Simulation summary

Within hybrid DFT (HSE06), a Cr dopant on a Si site in 4H-silicon carbide in #186 (4H polytype, charge -2, spin 2, on the quasi-cubic site of Si, about C3v symmetry, nucleus: C with 4 Si at 1.87 to 1.92 Å, 4.8 Å from the atom with the most spin, mean of 3 alike) is found to have a smallest-magnitude principal value of the ¹³C hyperfine tensor of 1.22 MHz, an intermediate-magnitude principal value of the ¹³C hyperfine tensor of 1.26 MHz, a largest-magnitude principal value of the ¹³C hyperfine tensor of 1.90 MHz and a core contribution to A_iso(¹³C) of -0.04 MHz.